DFT results

Ti₂CF₂ MXene, two-dimensional (2D) nanosheet, 2 layers
functional: r2SCAN+D3(BJ)
energy of cleavage: 0.53 J/m2

monoclinic VMo₃Ge₅Si₃ [Pm]
functional: OFR2
average DOS within approximately ±0.4 eV of the Fermi level: 0.277 states/eV per atom

rhombohedral La₂Rh [R-3m], (11-20) face, 8.5 Å film
functional: hybrid DFT (HSE06)
E_vac − EF: 2.91 eV

Cu2SnP2 [P-3m1], (10-11) surface, 8.8 Å film
functional: DFT (r2SCAN)
E_vac − EF: 4.50 eV

tetragonal RhPdZnGa [P4mm], (110) face, 12.9 Å film
functional: DFT (r2SCAN)
surface energy: 1.36 J/m2

WZnAl2 [I-4m2], Ta substituting for W, 1 in 9
functional: vdW-DF3-opt1
average DOS within approximately ±0.4 eV of the Fermi level: 0.226 states/eV per atom

tetragonal Sc₂Cu₂In [P4/mbm]
functional: OFR2
remark: doubtful: it includes the strain energy of another functional's geometry
formation energy: -0.41 eV per atom

monoclinic TlHfS₂Cl [P2₁/m], (010) face, 12.8 Å film
functional: hybrid DFT (HSE06)
surface energy: 0.35 J/m2